Simulation summary

Crystal & Space group & System & Theory & Remark & Result \\
\hline
Ta$_4$Nb$_4$As$_3$P$_5$ & Pm & +0.8% uniaxial strain along [100] & PET-MAD-S 1.6 (machine-learned potential) & - & total energy per atom referenced to zero strain 0.740 meV per atom; uniaxial stress (tension positive) 1.809 GPa \\
WS$_2$ & P6$_3$/mmc & +1% uniaxial strain along [11-20] & PBE0 & doubtful: it includes the strain energy of another functional's geometry & total energy per atom referenced to zero strain 1.887 meV per atom \\